According to rev-vdW-DF2 with spin-orbit coupling, a stack of α-In2Se3 (fourfold side down), α-In2Se3 (fourfold side up) and α-In2Se3 (fourfold side down) (bottom to top) in AbBcA BcAaB AbBcA stacking (sites lettered from the bottom, anions in capitals) (remark: not checked against measurements) has a valence band maximum relative to the vacuum above (at 0.38 of the way from Γ to K) of -6.374 eV, a share of the valence band maximum on layer 1 from the bottom of 50 %, a share of the valence band maximum on layer 2 from the bottom of 50 %, a share of the valence band maximum on layer 3 from the bottom of 0.00 %, a conduction band minimum relative to the vacuum above (at Γ) of -6.055 eV and a share of the conduction band minimum on layer 1 from the bottom of 22 %.
At the rev-vdW-DF2 with spin-orbit coupling level, a 5-layer stack of WSe2 in AbA CaC AbA BaB AbA stacking (sites lettered from the bottom, anions in capitals) (remark: not checked against measurements) shows a valence band maximum relative to the vacuum above (at Γ) of -5.047 eV, a share of the valence band maximum on layer 1 from the bottom of 4 %, a share of the valence band maximum on layer 2 from the bottom of 18 %, a share of the valence band maximum on layer 3 from the bottom of 38 %, a share of the valence band maximum on layer 4 from the bottom of 32 % and a share of the valence band maximum on layer 5 from the bottom of 7 %.
At the r2SCAN+rVV10 level, a 4-layer MoS₂ system with the bottom-to-top layer order AbA, CaC, AbA, BcB (sites lettered from the bottom, anions in capitals) (remark: not checked against measurements) shows a valence band maximum relative to the vacuum above (at Γ) of -5.606 eV, a share of the valence band maximum on layer 1 from the bottom of 7 %, a share of the valence band maximum on layer 2 from the bottom of 31 %, a share of the valence band maximum on layer 3 from the bottom of 45 %, a share of the valence band maximum on layer 4 from the bottom of 16 % and a conduction band minimum relative to the vacuum above (at K) of -4.498 eV.
At the r2SCAN+rVV10 level, a van der Waals stack of two identically oriented BN monolayers in the Ab Bc arrangement (at +1% biaxial strain, sites lettered from the bottom, anions in capitals) (remark: not checked against measurements) shows a valence band maximum relative to the vacuum above (at K) of -6.008 eV, a share of the valence band maximum on layer 1 from the bottom of 100 %, a share of the valence band maximum on layer 2 from the bottom of 0.00 %, a conduction band minimum relative to the vacuum above (at M) of -0.965 eV, a share of the conduction band minimum on layer 1 from the bottom of 38 % and a share of the conduction band minimum on layer 2 from the bottom of 62 %.
At the optB86b-vdW level, a 5-layer stack of WS2 in AbA BcB CaC AcA CaC stacking (sites lettered from the bottom, anions in capitals) (remark: not checked against measurements) shows a valence band maximum relative to the vacuum above of -5.352 eV and a conduction band minimum relative to the vacuum above of -4.255 eV.
According to LDA, a 5-layer stack of GaS in AbbA BccB AbbA BccB AbbA stacking (sites lettered from the bottom, anions in capitals) (remark: not checked against measurements) has a valence band maximum relative to the vacuum above of -5.740 eV and a conduction band minimum relative to the vacuum above of -4.183 eV.
At the optB86b-vdW level, antiparallel bilayer SnS₂ with AbC AcB stacking (under a vertical pressure of 8 GPa, sites lettered from the bottom, anions in capitals) (remark: not checked against measurements) shows a valence band maximum relative to the vacuum above of -6.450 eV and a conduction band minimum relative to the vacuum above of -5.388 eV.
At the PBEsol with spin-orbit coupling level, SnS-structured monolayer SnTe (at +2% strain along the armchair axis with the other axis held, relaxed from a polar start) (remark: not checked against measurements) shows a valence band maximum relative to the vacuum above (at 0.80 of the way from Γ to X) of -4.023 eV and a conduction band minimum relative to the vacuum above (at 0.83 of the way from Γ to Y) of -3.637 eV.
According to rev-vdW-DF2, a bilayer of WSSe (Se-W-S from the bottom) on MoSSe (S-Mo-Se from the bottom) in AbA BaB stacking (sites lettered from the bottom, anions in capitals, strained to a common lattice) (remark: not checked against measurements) has a valence band maximum relative to the vacuum above of -5.937 eV and a conduction band minimum relative to the vacuum above of -4.653 eV.
According to r2SCAN+rVV10, a WSSe/WSe₂ heterobilayer with AbA CaC stacking (WSSe on top, S-W-Se from bottom to top) (sites lettered from the bottom, anions in capitals, strained to a common lattice) (remark: not checked against measurements) has a valence band maximum relative to the vacuum above (at K) of -4.603 eV, a share of the valence band maximum on layer 1 from the bottom of 100 %, a share of the valence band maximum on layer 2 from the bottom of 0.00 %, a conduction band minimum relative to the vacuum above (at K) of -3.644 eV, a share of the conduction band minimum on layer 1 from the bottom of 0.00 % and a share of the conduction band minimum on layer 2 from the bottom of 100 %.
At the LDA level, a two-layer heterostack of H-MoSTe atop WSe₂ with an AbA CbC stacking sequence and Te below and S above the upper layer's Mo plane (sites lettered from the bottom, anions in capitals, strained to a common lattice) (remark: not checked against measurements) shows a valence band maximum relative to the vacuum above of -6.185 eV and a conduction band minimum relative to the vacuum above of -5.152 eV.
According to LDA, a 3-layer stack of MoSe2 in AbA BcB CaC stacking (sites lettered from the bottom, anions in capitals) (remark: not checked against measurements) has a valence band maximum relative to the vacuum above of -5.281 eV and a conduction band minimum relative to the vacuum above of -4.357 eV.
At the LDA level, a 3-layer stack of GaSe in AbbA BaaB AbbA stacking (sites lettered from the bottom, anions in capitals) (remark: not checked against measurements) shows a valence band maximum relative to the vacuum above of -5.452 eV and a conduction band minimum relative to the vacuum above of -4.101 eV.
According to rev-vdW-DF2 with spin-orbit coupling, the ZrS₂ (top)/GaSe (bottom) bilayer with antiparallel alignment and AbbA CbA stacking (sites lettered from the bottom, anions in capitals, strained to a common lattice) (remark: not checked against measurements) has a valence band maximum relative to the vacuum above (at 0.14 of the way from Γ to K) of -5.987 eV, a share of the valence band maximum on layer 1 from the bottom of 87 %, a share of the valence band maximum on layer 2 from the bottom of 13 %, a conduction band minimum relative to the vacuum above (at M) of -5.432 eV, a share of the conduction band minimum on layer 1 from the bottom of 2 % and a share of the conduction band minimum on layer 2 from the bottom of 98 %.
At the LDA level, monolayer PtSe₂ on monolayer SnS₂ in antiparallel AbC BaC stacking (sites lettered from the bottom, anions in capitals, strained to a common lattice) (remark: not checked against measurements; rough, as the gap is nearly or fully closed) shows a valence band maximum relative to the vacuum above of -5.787 eV and a conduction band minimum relative to the vacuum above of -5.670 eV.
According to rev-vdW-DF2, a 3-layer stack of H-MoTe2 in AbA CaC AcA stacking (sites lettered from the bottom, anions in capitals) (remark: not checked against measurements) has a valence band maximum relative to the vacuum above of -4.994 eV and a conduction band minimum relative to the vacuum above of -4.124 eV.
At the r2SCAN+rVV10 level, a bilayer of α-In2Se3-type In2S3 (fourfold side down) on α-In2Se3-type In2S3 (fourfold side up) in AcBbA BaAcB stacking (sites lettered from the bottom, anions in capitals) (remark: not checked against measurements; a layer's own planes slip at some shifts, so it may keep its form only by symmetry) shows a valence band maximum relative to the vacuum above (at 0.25 of the way from Γ to M) of -7.408 eV, a share of the valence band maximum on layer 1 from the bottom of 50 %, a share of the valence band maximum on layer 2 from the bottom of 50 %, a conduction band minimum relative to the vacuum above (at Γ) of -6.003 eV, a share of the conduction band minimum on layer 1 from the bottom of 50 % and a share of the conduction band minimum on layer 2 from the bottom of 50 %.
At the HSE06 on r2SCAN+rVV10 geometries level, a bilayer of MoSSe (S-Mo-Se from the bottom) on MoSSe (Se-Mo-S from the bottom) in AbA CbC stacking (sites lettered from the bottom, anions in capitals) (remark: not checked against measurements) shows a valence band maximum relative to the vacuum above (at Γ) of -5.104 eV, a share of the valence band maximum on layer 1 from the bottom of 50 %, a share of the valence band maximum on layer 2 from the bottom of 50 %, a conduction band minimum relative to the vacuum above (at K) of -3.639 eV, a share of the conduction band minimum on layer 1 from the bottom of 50 % and a share of the conduction band minimum on layer 2 from the bottom of 50 %.
At the rev-vdW-DF2 with spin-orbit coupling level, a stack of MoS2, WS2 and WS2 (bottom to top) in AbA BcB AbA stacking (sites lettered from the bottom, anions in capitals, strained to a common lattice) (remark: not checked against measurements) shows a valence band maximum relative to the vacuum above (at Γ) of -5.400 eV, a share of the valence band maximum on layer 1 from the bottom of 15 %, a share of the valence band maximum on layer 2 from the bottom of 63 %, a share of the valence band maximum on layer 3 from the bottom of 22 %, a conduction band minimum relative to the vacuum above (at K) of -4.402 eV and a share of the conduction band minimum on layer 1 from the bottom of 100 %.
According to PBEsol with spin-orbit coupling, NbOI₂-structured monolayer NbOCl₂ (at -4% biaxial strain, relaxed from a polar start) (remark: not checked against measurements; it has no polar well) has a valence band maximum relative to the vacuum above (at S) of -5.884 eV and a conduction band minimum relative to the vacuum above (at Γ) of -5.292 eV.
At the optB86b-vdW level, a bilayer of α-In2Se3-type Ga2S3 (fourfold side down) on α-In2Se3-type Ga2S3 (fourfold side up) in AcBbA CbBaC stacking (sites lettered from the bottom, anions in capitals) (remark: not checked against measurements) shows a valence band maximum relative to the vacuum above of -6.925 eV and a conduction band minimum relative to the vacuum above of -5.382 eV.
At the rev-vdW-DF2 level, an AbA-CaC-AcA-stacked MoSe₂/WSe₂/WSe₂ heterotrilayer (bottom layer first) (sites lettered from the bottom, anions in capitals, strained to a common lattice) (remark: not checked against measurements) shows a valence band maximum relative to the vacuum above of -5.141 eV and a conduction band minimum relative to the vacuum above of -4.044 eV.
According to rev-vdW-DF2, parallel-stacked bilayer InSe in the AbbA BccB configuration (at -4% biaxial strain, sites lettered from the bottom, anions in capitals) (remark: not checked against measurements) has a valence band maximum relative to the vacuum above of -6.061 eV and a conduction band minimum relative to the vacuum above of -4.501 eV.
According to r2SCAN+rVV10, a stack of α-In2Se3-type Ga2Se3 (fourfold side up), α-In2Se3-type Ga2Se3 (fourfold side up) and α-In2Se3-type Ga2Se3 (fourfold side down) (bottom to top) in AcBbA BaCcB CaAbC stacking (sites lettered from the bottom, anions in capitals) (remark: not checked against measurements; rough, as the gap is nearly or fully closed) has a valence band maximum relative to the vacuum above (at 0.32 of the way from Γ to M) of -5.223 eV, a share of the valence band maximum on layer 1 from the bottom of 100 %, a share of the valence band maximum on layer 2 from the bottom of 0.00 %, a share of the valence band maximum on layer 3 from the bottom of 0.00 %, a conduction band minimum relative to the vacuum above (at Γ) of -5.111 eV and a share of the conduction band minimum on layer 1 from the bottom of 3 %.
At the rev-vdW-DF2 with spin-orbit coupling level, monolayer WS2 on a polar monolayer of CuInP2S6 (2×2 on 1×1 cells, the polar layer strained to fit, the polar layer's dipole towards WS2, which lies on its side with the Cu) (remark: not checked against measurements) shows a valence band maximum relative to the vacuum above (at K in the supercell's folded zone) of -5.733 eV, a share of the valence band maximum on layer 1 from the bottom of 0.00 %, a share of the valence band maximum on layer 2 from the bottom of 100 %, a conduction band minimum relative to the vacuum above (at Γ in the supercell's folded zone) of -4.842 eV, a share of the conduction band minimum on layer 1 from the bottom of 93 % and a share of the conduction band minimum on layer 2 from the bottom of 7 %.
At the HSE06 on r2SCAN+rVV10 geometries level, a parallel bilayer of PtSe2 in AbC AbC stacking (sites lettered from the bottom, anions in capitals) (remark: not checked against measurements) shows a valence band maximum relative to the vacuum above (at 0.21 of the way from Γ to K) of -5.502 eV, a share of the valence band maximum on layer 1 from the bottom of 50 %, a share of the valence band maximum on layer 2 from the bottom of 50 %, a conduction band minimum relative to the vacuum above (at 0.50 of the way from Γ to M) of -4.429 eV, a share of the conduction band minimum on layer 1 from the bottom of 50 % and a share of the conduction band minimum on layer 2 from the bottom of 50 %.
According to HSE06 on r2SCAN+rVV10 geometries, a 3-layer stack of MoSi2N4 in AbBcBbA CaAbAaC AcCbCcA stacking (sites lettered from the bottom, anions in capitals) (remark: not checked against measurements) has a valence band maximum relative to the vacuum above (at Γ) of -5.816 eV, a share of the valence band maximum on layer 1 from the bottom of 3 %, a share of the valence band maximum on layer 2 from the bottom of 58 %, a share of the valence band maximum on layer 3 from the bottom of 39 %, a conduction band minimum relative to the vacuum above (at K) of -3.618 eV and a share of the conduction band minimum on layer 1 from the bottom of 100 %.
According to r2SCAN+rVV10, monolayer PtSe₂ on monolayer GaSe (parallel, AbbA BcA stacking) (sites lettered from the bottom, anions in capitals, strained to a common lattice) (remark: not checked against measurements) has a valence band maximum relative to the vacuum above (at 0.21 of the way from Γ to K) of -5.765 eV, a share of the valence band maximum on layer 1 from the bottom of 41 %, a share of the valence band maximum on layer 2 from the bottom of 59 %, a conduction band minimum relative to the vacuum above (at 0.48 of the way from Γ to M) of -4.403 eV, a share of the conduction band minimum on layer 1 from the bottom of 5 % and a share of the conduction band minimum on layer 2 from the bottom of 95 %.
At the optB86b-vdW level, an antiparallel bilayer of H-WTe2 on H-MoTe2 in AbA BaB stacking (sites lettered from the bottom, anions in capitals, strained to a common lattice) (remark: not checked against measurements) shows a valence band maximum relative to the vacuum above of -4.850 eV and a conduction band minimum relative to the vacuum above of -3.902 eV.
At the rev-vdW-DF2 level, an antiparallel bilayer of HfS2 in AbC AcB stacking (at -2% biaxial strain, sites lettered from the bottom, anions in capitals) (remark: not checked against measurements) shows a valence band maximum relative to the vacuum above of -6.277 eV and a conduction band minimum relative to the vacuum above of -5.436 eV.
At the rev-vdW-DF2 level, a bilayer of PtSSe (S-Pt-Se from the bottom) on H-MoTe2 in AbA BaC stacking (sites lettered from the bottom, anions in capitals, strained to a common lattice) (remark: not checked against measurements) shows a valence band maximum relative to the vacuum above of -4.836 eV and a conduction band minimum relative to the vacuum above of -4.371 eV.
At the optB86b-vdW level, monolayer SnS2 on a polar monolayer of α-In2Se3-type Ga2S3 (1×1 on 1×1 cells, the polar layer strained to fit, the polar layer's dipole away from SnS2, which lies on its sixfold side) (remark: not checked against measurements) shows a valence band maximum relative to the vacuum above of -6.900 eV and a conduction band minimum relative to the vacuum above of -5.458 eV.